## (11-20) Al4P3As surface (space group No. 156), 3.9-Å-thick slab
MS-PBEl results
remark: doubtful: it includes the strain energy of another functional's geometry
surface energy: 0.68 J/m²

## Ni6TiSi2Ge2 (space group No. 38)
HSE06 results
density of states within about 0.4 eV of the Fermi level: 0.374 states/eV per atom
energy of mixing from Ni6TiGe4 and Ni6TiSi4 in the P-6m2 structure: -8.671 meV/atom

## WNiIrCo (space group No. 40)
MACE-MPA-0 (machine-learned potential) results
shear modulus (Hill average): 132.6 GPa
Young's modulus (Hill average): 346.7 GPa
highest zone-centre vibration of the computed cell: 238.8 cm⁻¹
energy of mixing from WIr2Co and WNi2Co in the Ama2 structure: 7.249 meV/atom
Poisson's ratio (Hill average): 0.308
longitudinal speed of sound in a polycrystal: 5.478 km/s

## Zn3TeSe2 (space group I212121)
r²SCAN results
formation energy: -0.56 eV per atom

## Li3BaNb4O12 (space group No. 204)
HSE06 results
density of states within about 0.4 eV of the Fermi level: 0.124 states/eV per atom

## ZrSiO4 (space group No. 141), silicon-site ruthenium (Ru(Si)), 1/8 substitution
LDA results
net spin moment of the cell: 2 μB
largest spin moment on one atom: 0.863 μB

## In7N2PAs4 (space group No. 44), indium-site tin (Sn(In)) (site 1 of 7), Sn doping level: 7.14%
PBEsol results
remark: doubtful
net spin moment of the cell: 0.234 μB
largest spin moment on one atom: 0.023 μB

## Hf3Zr2SSe9 (space group Cm)
optB88-vdW results
remark: doubtful: it includes the strain energy of another functional's geometry
formation energy: -1.47 eV per atom

## VW5N6 (space group No. 187), neutral vacant tungsten site (Va(W)) (site 2 of 3), supercell of 48 atoms
r²SCAN results
density of states within about 0.4 eV of the Fermi level: 0.387 states/eV per atom

## HfZrVS6 (space group R3), sheet, 2 layers
rMS-RPBEl results
density of states within about 0.2 eV of the Fermi level: 0.345 states/eV per atom
spin polarisation near the Fermi level: 99.00 %
largest spin moment on one atom: 1.180 μB

## Hf2CoNiSi2 (space group R3m)
r2SCAN+rVV10 results
density of states within about 0.4 eV of the Fermi level: 0.761 states/eV per atom
spin polarisation near the Fermi level: -33.72 %
largest spin moment on one atom: 0.657 μB

## IrRh2Co4 (space group No. 12), rhodium-site palladium (Pd(Rh)), 1/10 substitution
HSE06 results
remark: doubtful: it includes the strain energy of another functional's geometry
substitution energy: -0.21 eV

## (10-10) Ni3Au2CuSn6 surface (space group No. 162), 6.1-Å-thick slab
HSE06 results
remark: doubtful: it includes the strain energy of another functional's geometry
surface energy: 0.99 J/m²

## Ti3CrC4 (space group No. 166), neutral vacant carbon site (Va(C)) (next to 6 Ti), relative to the pure elements, supercell of 32 atoms
r2SCAN+rVV10 results
remark: doubtful: it includes the strain energy of another functional's geometry
formation energy: 1.29 eV

## post-perovskite MgGeO3 (space group No. 63), germanium-site indium (In(Ge)), In doping level: 16.7%
r²SCAN results
lattice constant a: 2.870 Å
lattice constant b: 9.417 Å
lattice constant c: 7.038 Å
mean distance from the doped site to its 6 nearest neighbours: 2.124 Å
change in volume per atom: 4.539 %

## Ti2Cr2C3N (space group R-3m)
r2SCAN-L results
remark: doubtful: it includes the strain energy of another functional's geometry
formation energy: -0.67 eV per atom

## (010) Ca4AuSnN2 surface (space group No. 38), 7.0-Å-thick slab
r2SCAN+SOC results
work function: 2.87 eV

## BaUO4 (space group No. 57), barium-site lead (Pb(Ba)), 1/4 substitution
PBEsol results
substitution energy: 4.45 eV

## Ba2Pt3 (space group No. 15), neutral vacant platinum site (Va(Pt)) (site 2 of 2), supercell of 30 atoms
r2SCAN+SOC results
density of states within about 0.4 eV of the Fermi level: 0.368 states/eV per atom

## (11-20) RhAuSn2 surface (space group No. 164), 10.4-Å-thick slab
r2SCAN+rVV10 results
remark: doubtful: it includes the strain energy of another functional's geometry
surface energy: 1.28 J/m²

## RbIn4I5, (100) film, about 11 Å thick ({310} on the underlying cubic axes), with Li for the outermost In
LDA results
electron affinity: 2.76 eV

## Zn3STeSe (space group No. 9)
HSE06 results
volume: 23.8 Å³ per atom

## K2NiCl4 (space group No. 139)
MACE-MPA-0 (machine-learned potential) results
formation energy: -1.45 eV per atom

## (100) FeSb2O6 surface (space group No. 136), 7.0-Å-thick slab
N12 results
calculated band gap: 0.00 eV

## Sc2Te3 (space group R-3c)
WC results
remark: doubtful: it includes the strain energy of another functional's geometry
formation energy: -1.19 eV per atom

## Ta5NbRh2 (space group No. 115), niobium-site tungsten (W(Nb)), 1/4 substitution
r²SCAN results
lattice constant a: 5.139 Å
lattice constant c: 5.118 Å
mean distance from the doped site to its 14 nearest neighbours: 2.970 Å
change in volume per atom: -0.422 %

## A15 Mo3Pt, platinum-site cobalt (Co(Pt)), 1/8 substitution
SCAN+rVV10 results
remark: doubtful: it includes the strain energy of another functional's geometry
substitution energy: 1.13 eV

## (010) Si2CGe surface (space group No. 12), 8.8-Å-thick slab
LDA results
remark: doubtful: it includes the strain energy of another functional's geometry
surface energy: 1.18 J/m²

## (110) CaIn2SnBi2 surface (space group No. 26), 12.7-Å-thick slab
HISS results
remark: doubtful: it includes the strain energy of another functional's geometry
surface energy: 0.41 J/m²

## Ta5W4Cu (space group No. 123)
EAM (force field) results
bulk modulus: 206 GPa

## Ti2IrNiCu2Al2 (space group No. 115), neutral aluminum on the iridium site (Al(Ir)), relative to the pure elements, supercell of 32 atoms
r²SCAN results
formation energy: 1.88 eV

## CrHfCN (space group No. 8), neutral vacant nitrogen site (Va(N)), supercell of 32 atoms
r²SCAN results
mean outward shift of the defect site's first shell of neighbours: 0.052 Å
largest shift of a host atom: 0.090 Å